Formula	Space group	Method	Spacing between the uppermost valence band and the next one of like spin [eV]
manganese(III) carbonate (Mn₂(CO₃)₃)	P1	r²SCAN+U	0.56
La₂CrO₅ (lanthanum chromium oxide)	Pnma	r²SCAN+U	0.00